Computed values

AgIrS2 (P2/c), 193Ir Mössbauer spectrum by DFT (r2SCAN) => quadrupole splitting (Ir) 2.07 mm/s, field gradient Vzz (Ir) 13.4 ×10²¹ V/m², field gradient's asymmetry (Ir) 0.16
Fe3IrP2 (Pmc2_1), 193Ir Mössbauer spectrum by DFT (r2SCAN) => quadrupole splitting (Ir) 2.00 mm/s, field gradient Vzz (Ir) 12.8 ×10²¹ V/m², field gradient's asymmetry (Ir) 0.25
Gd2RhAu (Amm2), 197Au Mössbauer spectrum by DFT (r2SCAN) => quadrupole splitting (Au) 1.80 mm/s, field gradient Vzz (Au) 15.9 ×10²¹ V/m², field gradient's asymmetry (Au) 0.64
Fe4Ni15Ir (P4/mmm), 193Ir Mössbauer spectrum by DFT (r2SCAN) => quadrupole splitting (Ir) -0.98 mm/s, field gradient Vzz (Ir) -6.38 ×10²¹ V/m², field gradient's asymmetry (Ir) 0.00
Cu3Au2Zn4 (C2/m), 197Au Mössbauer spectrum by DFT (r2SCAN) => quadrupole splitting (Au) -0.40 mm/s, field gradient Vzz (Au) -3.52 ×10²¹ V/m², field gradient's asymmetry (Au) 0.68
Ba2Ni2Au (Immm), 197Au Mössbauer spectrum by DFT (r2SCAN) => quadrupole splitting (Au) -4.07 mm/s, field gradient Vzz (Au) -35.6 ×10²¹ V/m², field gradient's asymmetry (Au) 0.69
Rh2IrPt6 (P-1), 193Ir Mössbauer spectrum by DFT (r2SCAN) => quadrupole splitting (Ir) 0.13 mm/s, field gradient Vzz (Ir) 0.81 ×10²¹ V/m², field gradient's asymmetry (Ir) 0.54
Ac3AuSiS7 (P63), 197Au Mössbauer spectrum by r2SCAN+rVV10 => quadrupole splitting (Au) 3.79 mm/s, field gradient Vzz (Au) 35.7 ×10²¹ V/m², field gradient's asymmetry (Au) 0.00
SrRuIrAs2 (I-4m2), 193Ir Mössbauer spectrum by DFT (r2SCAN) => quadrupole splitting (Ir) 1.99 mm/s, field gradient Vzz (Ir) 12.9 ×10²¹ V/m², field gradient's asymmetry (Ir) 0.00
YScAu2 (P4/mmm), 197Au Mössbauer spectrum by DFT (r2SCAN) => quadrupole splitting (Au) -0.84 mm/s, field gradient Vzz (Au) -7.91 ×10²¹ V/m², field gradient's asymmetry (Au) 0.00
MnIrO4 (I41md), 193Ir Mössbauer spectrum by DFT (r2SCAN) => quadrupole splitting (Ir) -2.59 mm/s, field gradient Vzz (Ir) -15.9 ×10²¹ V/m², field gradient's asymmetry (Ir) 0.60
CaIrGa (Pnma), 193Ir Mössbauer spectrum by DFT (r2SCAN) => quadrupole splitting (Ir) 1.86 mm/s, field gradient Vzz (Ir) 11.4 ×10²¹ V/m², field gradient's asymmetry (Ir) 0.62
Ni2IrPd (R-3m), 193Ir Mössbauer spectrum by DFT (r2SCAN) => quadrupole splitting (Ir) 1.31 mm/s, field gradient Vzz (Ir) 8.49 ×10²¹ V/m², field gradient's asymmetry (Ir) 0.00
Y4IrTe2Se (P2/m), 193Ir Mössbauer spectrum by r2SCAN+rVV10 => quadrupole splitting (Ir) -1.82 mm/s, field gradient Vzz (Ir) -11.8 ×10²¹ V/m², field gradient's asymmetry (Ir) 0.02
Y2RhAuC (P4/mmm), 197Au Mössbauer spectrum by DFT (r2SCAN) => quadrupole splitting (Au) -0.74 mm/s, field gradient Vzz (Au) -7.00 ×10²¹ V/m², field gradient's asymmetry (Au) 0.00
Y3RhAu2In3 (P-62m), 197Au Mössbauer spectrum by DFT (r2SCAN) => quadrupole splitting (Au) 2.90 mm/s, field gradient Vzz (Au) 27.4 ×10²¹ V/m², field gradient's asymmetry (Au) 0.00
Ca2PdAu (P4/mmm), 197Au Mössbauer spectrum by DFT (r2SCAN) => quadrupole splitting (Au) 0.14 mm/s, field gradient Vzz (Au) 1.28 ×10²¹ V/m², field gradient's asymmetry (Au) 0.00
W3NiIr4 (I4/mmm), 193Ir Mössbauer spectrum by DFT (r2SCAN) => quadrupole splitting (Ir) -0.07 mm/s, field gradient Vzz (Ir) -0.46 ×10²¹ V/m², field gradient's asymmetry (Ir) 0.41
La2IrB10 (Pbam), 193Ir Mössbauer spectrum by DFT (r2SCAN) => quadrupole splitting (Ir) -0.91 mm/s, field gradient Vzz (Ir) -5.65 ×10²¹ V/m², field gradient's asymmetry (Ir) 0.54
Hf2FeAu (P4/mmm), 197Au Mössbauer spectrum by DFT (r2SCAN) => quadrupole splitting (Au) -1.93 mm/s, field gradient Vzz (Au) -18.2 ×10²¹ V/m², field gradient's asymmetry (Au) 0.00
HfIr2Au (P4/mmm), 193Ir Mössbauer spectrum by DFT (r2SCAN) => quadrupole splitting (Ir) 1.32 mm/s, field gradient Vzz (Ir) 8.56 ×10²¹ V/m², field gradient's asymmetry (Ir) 0.14
BaMgAuSn2 (I-4m2), 197Au Mössbauer spectrum by DFT (r2SCAN) => quadrupole splitting (Au) -0.51 mm/s, field gradient Vzz (Au) -4.81 ×10²¹ V/m², field gradient's asymmetry (Au) 0.00
Y5IrAu4 (P4/mmm), 193Ir Mössbauer spectrum by DFT (r2SCAN) => quadrupole splitting (Ir) -0.13 mm/s, field gradient Vzz (Ir) -0.81 ×10²¹ V/m², field gradient's asymmetry (Ir) 0.00
CuMg2IrO6 (P2_1/c), 193Ir Mössbauer spectrum by DFT (r2SCAN) => quadrupole splitting (Ir) 2.74 mm/s, field gradient Vzz (Ir) 16.4 ×10²¹ V/m², field gradient's asymmetry (Ir) 0.74